Calculated properties

BiSb3Se2Te4 (space group Cm), neutral bismuth-on-selenium antisite defect (Bi_Se) (6-fold site), 30-site supercell, all Δμ = 0 relative to the elemental phases
functional: vdW-DF
remark: doubtful: it includes the strain energy of another functional's geometry
formation energy E_f: 1.85 eV

ordered Hf0.75Zr0.25NbN2 (space group P-6m2), neutral nitrogen vacancy defect (v_N) (next to 3 Hf and 3 Nb), 32-site supercell, all Δμ = 0 relative to the elemental phases
functional: r2SCAN+SOC
remark: doubtful: it includes the strain energy of another functional's geometry
formation energy E_f: 3.19 eV

ordered GeS1.75Se0.25 (space group R3m), neutral germanium vacancy defect (v_Ge) (next to 6 S), 24-site supercell, all Δμ = 0 relative to the elemental phases
functional: MACE-MPA-0 (machine-learned potential)
formation energy E_f: 4.22 eV

hafnium(IV) oxide (space group P-3m1), neutral interstitial hafnium (Hf_i), supercell of 27 atoms, under oxygen-rich conditions
functional: PBE+D3(BJ)
formation energy E_f: 10.82 eV

ordered AlP0.75As0.25 (space group Cm), neutral arsenic-on-aluminum antisite defect (As_Al) (site 1 of 4), 48-site supercell, all Δμ = 0 relative to the elemental phases
functional: WC
remark: doubtful: it includes the strain energy of another functional's geometry
formation energy E_f: 2.56 eV

sodium bismuth disulfide (space group R-3m), neutral sodium vacancy defect (v_Na), 28-site supercell, all Δμ = 0 relative to the elemental phases
functional: DFT-PBE
formation energy E_f: 2.99 eV

ordered Sc0.8In0.2N (space group I4/m), neutral nitrogen vacancy defect (v_N) (next to 1 In and 5 Sc), 30-site supercell, all Δμ = 0 relative to the elemental phases
functional: MACE-MPA-0+D3(BJ) (machine-learned potential)
formation energy E_f: 3.25 eV

Sn₂KRbO₃ (space group R3̄m, rhombohedral), neutral K on the Rb site, under +1% of biaxial strain in the (0001) plane (on the ordered crystal's own axes), 28-atom cell, from the pure elements
functional: LAK
remark: doubtful: it includes the strain energy of another functional's geometry
formation energy E_f: -0.07 eV

ordered In0.25Ga0.75N (space group Pm), neutral nitrogen vacancy defect (v_N) (site 3 of 4), 32-site supercell, all Δμ = 0 relative to the elemental phases
functional: DFT-PBE
formation energy E_f: 2.62 eV

Ba3TaTi2O9 (space group P4/mmm), neutral barium vacancy defect (v_Ba) (site 1 of 2), 30-site supercell, all Δμ = 0 relative to the elemental phases
functional: DFT-r2SCAN
remark: doubtful: it includes the strain energy of another functional's geometry
formation energy E_f: 4.39 eV

ScGaAlN3 (space group P3m1), neutral Ga-on-Al antisite, 24-atom cell, from the pure elements
functional: PET-OMat-S (machine-learned potential)
formation energy E_f: 2.34 eV

TiAl2 (space group Cmcm), neutral titanium vacancy defect (v_Ti), supercell of 36 atoms, under titanium-rich conditions
functional: DFT-r2SCAN
remark: doubtful: it includes the strain energy of another functional's geometry
formation energy E_f: 2.27 eV